Simulation summary

optB88-vdW//rev-vdW-DF2 predicts that the Al(CH$_3$)F$_2$* → AlF$_2$* + CH$_3$* reaction on aluminum-terminated γ-TiAl(110) (remark: the same calculation in rev-vdW-DF2 missed its lab check; only an estimate, as no saddle converged) has an activation barrier from the adsorbed reactant of 0.83 eV and an energy of the transition state relative to the gas-phase reactant of -1.09 eV.

HSE06+D3(BJ)//r2SCAN+rVV10 gives a 2-atom Sb cluster on monolayer WS2 (lowest form found, unreacted with the surface) (remark: the same calculation in r2SCAN+rVV10 missed its lab check) a binding energy per atom against isolated adatoms (positive if bound) of 1.30 eV, an energy to detach one atom as an isolated adatom of 2.60 eV and a binding energy per atom against free atoms (positive if bound) of 1.75 eV.